ZnPtSr(100) slab (P4/nmm), 10.8 Å film
functional: vdW-DF-cx
work function Φ: 3.2 eV

TaRh2Al (P4/mmm), (110) surface, 4.1 Å film
functional: r2SCAN+SOC
work function Φ: 4.5 eV

VBaS₃, (110)-oriented film, about 11 Å thick
functional: vdW-DF-cx
work function Φ: 3.5 eV

NiInGe(110) slab (F4̄3m), 8.4 Å film
functional: GGA-PBEsol
work function Φ: 4.5 eV

ZnRh₅W₄(101) slab (P4/mmm), 5.4 Å film
functional: AM05
work function Φ: 4.0 eV

Ru₃MoSi₂, (110)-oriented film, about 8 Å thick (on the ordered crystal's own axes), with Pt for the outermost Ru
functional: MS1
work function Φ: 4.7 eV

Zn₄Ag(001) slab (Immm), 13.6 Å film
functional: MGGAC
work function Φ: 4.2 eV

GaCu₂Zr(110) slab (Fm3̄m), 8.7 Å film
functional: GGA-PBEsol
work function Φ: 4.5 eV

In₈Au(100) slab (I4/mmm), 9.8 Å film
functional: HSE
remark: doubtful
work function Φ: 3.8 eV

InPd₂La₃Mg₃(101̄0) slab (P6̄2m), 19.6 Å film
functional: HSE
work function Φ: 2.8 eV

Sc3Ir2In3 (P-62m), (10-10) surface, 19.2 Å film
functional: HSE
work function Φ: 3.5 eV

CuLa₃(100) slab (Pnma), 3.5 Å film
functional: BEEF-vdW
work function Φ: 2.9 eV